Computed values

Formula  Case  Functional  Remark  C_Q(¹⁷O) [MHz]  Electric field gradient asymmetry parameter
amorphous InGaZnO4 (cooled at 3 K/ps)  O atom (neighbours In at 2.07 Å (which has 5 O), In at 2.11 Å (5 O), In at 2.15 Å (6 O); 2.51 Å from the defect) at an O vacancy holding one H (charge -1; as H on metal; the missing O was bonded to 1 In, 1 Ga and 2 Zn; nearest metals Ga at 1.7 Å, Zn at 1.9 Å, In at 2.4 Å, Zn at 2.5 Å and Ga at 3.5 Å)  HSE06 on r²SCAN geometries  such values missed their lab check; a learned potential made the glass; it may ionize in a larger cell; metals trap two of the electrons, and in HSE06 such forms are almost never as stable as charge +1  6.46  0.19